Computed values

| crystal | symmetry | system | method | result | observed |
|---|---|---|---|---|---|
| cubic YOF | F-43m | - | r2SCAN meta-GGA | avg. Bader charge (Y) 2.31 e; avg. Bader charge (O) -1.45 e; avg. Bader charge (F) -0.86 e | - |
| La6PtS5 | C2/m, monoclinic | - | r2SCAN+rVV10 | computed electronic band gap 0.00 eV | - |
| Mg3IrCu | Cmcm, orthorhombic | - | r2SCAN meta-GGA | CIE 1976 lightness 80; CIELAB a* (+ red, − green) 5; CIELAB b* 3; C* 5 | - |
| Ti2Mn4Al3C3 | C2/c | - | r2SCAN meta-GGA | heat of formation -0.38 eV atom⁻¹ | - |
| LZC | P-31c, trigonal | - | r2SCAN+rVV10 | ΔE_hull 0.0 meV per atom; cohesive energy of the solid 4.07 eV atom⁻¹; density ρ 2.63 g/cc | Li2ZrCl6 (phase not stated): density = 2.5 g/cm³ (298 K) |
| Hf3CuN | Cmcm, orthorhombic | - | r2SCAN meta-GGA | avg. Bader charge (Hf) 1.29 e; avg. Bader charge (Cu) -1.86 e; avg. Bader charge (N) -2.02 e | - |
| Ba3AgSb2O9 | P-3m1, trigonal | 121Sb Mössbauer spectrum | r2SCAN meta-GGA | Sb Mössbauer shift δ (w.r.t. InSb) 6.95 mm/s; signed quadrupole coupling constant (QCC) of Sb -2.01 mm/s; zz component of the Sb electric-field-gradient tensor in its principal axis system 4.58 ×10²¹ V/m²; (Vxx − Vyy)/Vzz at the Sb site 0.00 | - |
| ScNbNi4Al2 | P4/mmm, tetragonal | - | r2SCAN meta-GGA | Sc 3d contribution to N(EF) in states per eV per Sc atom 0.48; Nb 4d contribution to N(EF) in states per eV per Nb atom 1.04; Ni 3d contribution to N(EF) in states per eV per Ni atom 0.71; Al 3p contribution to N(EF) in states per eV per Al atom 0.33 | - |
| Ca3Pt3Ga8 | Immm, orthorhombic | - | r2SCAN meta-GGA | avg. Bader charge (Ca) 1.40 e; avg. Bader charge (Pt) -1.20 e; avg. Bader charge (Ga) -0.07 e | - |
| SrTiNiP2 | I-4m2 | - | r2SCAN meta-GGA | CIE 1976 lightness 71; CIELAB a* (+ red, − green) -4; CIELAB b* 6; C* 7 | - |
| Ca2NiCuAs2 | P-6m2 | - | r2SCAN meta-GGA | average QTAIM atomic volume of Ca 13.7 Å3; average QTAIM atomic volume of Ni 17.9 Å3; average QTAIM atomic volume of Cu 17.2 Å3; average QTAIM atomic volume of As 27.6 Å3 | - |
| Na2Cu4S3 | C2/m, monoclinic | - | r2SCAN with spin–orbit coupling | spin-orbit-induced spin splitting in the valence band 0.00 meV; linear spin-splitting coefficient for holes 0.00 eV Å; CB spin splitting 0.00 meV; k-linear conduction-band spin-splitting coefficient 0.00 eV Å | - |